Simulation summary

| Formula | Case | Method | z(301.03 fs) − z(0) for HfS [Å] | z(349.03 fs) − z(0) for HfS [Å] |
|---|---|---|---|---|
| reconstructed m-HfO2(001) (initially bare) with 11.4 O→S substitutions per nm² | recoil ejection of HfS from the surface, kick along the outward normal to the group HfS as a whole with ligands that it shared with its neighbours, which has 2 Hf-O, 4 Hf-S and 2 S-Hf bonds to the surface and whose Hf lies 1.36 Å below the highest atom, 1.06 nm² cell at 0 K, one trajectory after a recoil of 19.54 eV | r²SCAN molecular dynamics | 6.53 | 7.02 |